Calculated properties

HISS+SOC gives Mg2HgZnS4 (I-42m) a calculated band gap of 3.24 eV.

r2SCAN predicts that Ca4Pt2Pd (R-3m) has a bulk modulus of 57 GPa.